Simulation summary

1. LaPdCuGa2 (space group I-4m2, #119): DFT (r2SCAN) main component V_zz of the EFG tensor at Ga 2.14 ×10²¹ V/m², EFG asymmetry parameter η at the Ga site 0.21, magnitude of C_Q(Ga) 8.87 MHz, highest pure quadrupole resonance frequency of gallium 4.47 MHz
2. Ba2NiCu (space group R3m, #160): r²SCAN+rVV10 main component V_zz of the EFG tensor at Ni 4.21 ×10²¹ V/m², EFG asymmetry parameter η at the Ni site 0.00, magnitude of C_Q(Ni) 16.5 MHz, highest pure quadrupole resonance frequency of nickel 8.25 MHz, main component V_zz of the EFG tensor at Cu 5.86 ×10²¹ V/m², EFG asymmetry parameter η at the Cu site 0.00